Calculated properties

When one Co adatom on pseudomorphic 2 ML Co/Cu(111) is calculated with transition-state theory on RPBE with PBEsol's prefactor (remark: not checked against measurements; the added element's arrangement is assumed; only a scale, as the barrier is under 3 kT), the single-path hopping rate in the most favourable direction at 250 °C is 3.2e+11 s⁻¹ and the single-path hopping rate in the most favourable direction at 400 °C is 5.3e+11 s⁻¹. We ran transition-state theory on r²SCAN+rVV10 on a lone Pt ad-atom on Ru(0001) (remark: this method missed its lab check on barriers) and found that its single-path hopping rate in the most favourable direction at 25 °C is 2.7e+07 s⁻¹, its single-path hopping rate in the most favourable direction at 100 °C is 2.5e+08 s⁻¹, its single-path hopping rate in the most favourable direction at 250 °C is 3.2e+09 s⁻¹ and its single-path hopping rate in the most favourable direction at 400 °C is 1.3e+10 s⁻¹. We ran transition-state theory on r²SCAN+rVV10 on Al_1 on clean GaN(10-10) (remark: this method missed its lab check on barriers; the search for paths was incomplete; a saddle lies slightly off the traced path) and found that its single-path hopping rate in the most favourable direction at 25 °C is 5.7e+07 s⁻¹, its single-path hopping rate in the most favourable direction at 100 °C is 5.3e+08 s⁻¹, its single-path hopping rate in the most favourable direction at 250 °C is 6.7e+09 s⁻¹ and its single-path hopping rate in the most favourable direction at 400 °C is 2.7e+10 s⁻¹. When a lone Cu adatom on the Ga-alloyed Ta(110) surface, with Ga in 25% of top-layer sites is calculated with transition-state theory on r²SCAN+rVV10 (remark: not checked against measurements; a lower route may have been missed; the added element's arrangement is assumed), the single-path hopping rate in the most favourable direction at 25 °C is 1300 s⁻¹, the single-path hopping rate in the most favourable direction at 100 °C is 100000 s⁻¹, the single-path hopping rate in the most favourable direction at 250 °C is 1.5e+07 s⁻¹ and the single-path hopping rate in the most favourable direction at 400 °C is 2.3e+08 s⁻¹. When a lone Cu adatom on the Mg-alloyed W(110) surface, with Mg in 25% of top-layer sites is calculated with transition-state theory on PBEsol with r²SCAN+rVV10's prefactor (remark: not checked against measurements; the added element's arrangement is assumed), the single-path hopping rate in the most favourable direction at 25 °C is 0.0086 s⁻¹, the single-path hopping rate in the most favourable direction at 100 °C is 7.6 s⁻¹, the single-path hopping rate in the most favourable direction at 250 °C is 17000 s⁻¹ and the single-path hopping rate in the most favourable direction at 400 °C is 1.3e+06 s⁻¹. We ran transition-state theory on PBEsol with r²SCAN+rVV10's prefactor on an adsorbed Cu monomer on a pseudomorphic Pt double layer on Ir(111) (remark: not checked against measurements; the added element's arrangement is assumed; only a scale, as the barrier is under 3 kT) and found that its single-path hopping rate in the most favourable direction at 400 °C is 1.5e+11 s⁻¹. We ran transition-state theory on RPBE with PBEsol's prefactor on a single Cu adatom on one layer of pseudomorphic Ir on Rh(111) (remark: not checked against measurements; the added element's arrangement is assumed) and found that its single-path hopping rate in the most favourable direction at 25 °C is 1.3e+10 s⁻¹ and its single-path hopping rate in the most favourable direction at 100 °C is 3.6e+10 s⁻¹. We ran transition-state theory on RPBE on a single Cu adatom on Co(0001) with Al in a quarter of its top layer (remark: not checked against measurements; the added element's arrangement is assumed) and found that its single-path hopping rate in the most favourable direction at 25 °C is 1.4e+07 s⁻¹, its single-path hopping rate in the most favourable direction at 100 °C is 1.4e+08 s⁻¹, its single-path hopping rate in the most favourable direction at 250 °C is 2.1e+09 s⁻¹ and its single-path hopping rate in the most favourable direction at 400 °C is 9.2e+09 s⁻¹. We ran transition-state theory on r²SCAN+rVV10 on a single Mo self-adatom on Mo(110) under 3% biaxial compression (remark: not checked against measurements) and found that its single-path hopping rate in the most favourable direction at 25 °C is 260 s⁻¹, its single-path hopping rate in the most favourable direction at 100 °C is 25000 s⁻¹, its single-path hopping rate in the most favourable direction at 250 °C is 4.7e+06 s⁻¹ and its single-path hopping rate in the most favourable direction at 400 °C is 8.6e+07 s⁻¹. When Rh_1 on clean GaAs(110) is calculated with transition-state theory on HSE06//r²SCAN+rVV10 with r²SCAN+rVV10's prefactor (remark: the same calculation in r2SCAN+rVV10 missed its lab check on barriers; it lies within the top layers, so is no ordinary adatom), the single-path hopping rate in the most favourable direction at 25 °C is 0.16 s⁻¹, the single-path hopping rate in the most favourable direction at 100 °C is 68 s⁻¹, the single-path hopping rate in the most favourable direction at 250 °C is 69000 s⁻¹ and the single-path hopping rate in the most favourable direction at 400 °C is 3.2e+06 s⁻¹.